Computed values

formula & space group & theory & magnetic anisotropy field μ₀H_K calculated self-consistently with r²SCAN [T] & dimensionless magnetic hardness calculated self-consistently with r²SCAN & upper bound on the magnetic energy product calculated self-consistently with r²SCAN [kJ/m³] & magnetic polarization (J = μ_0M) from r2SCAN [T] \\
\hline
Li1 Mn1 Te2 & P-3m1 & DFT-r2SCAN & -9.0 & 0.00 & 0 & 0.49 \\
F6 Fe1 Ir1 & R-3 & DFT-r2SCAN & 0.7 & 0.78 & 70 & 0.59 \\
Mn4Bi3Sb & P-6m2 & DFT-r2SCAN & 6.2 & 1.80 & 184 & 0.96 \\
fct CoPt & - & DFT-r2SCAN & 9.4 & 2.10 & 227 & 1.07 \\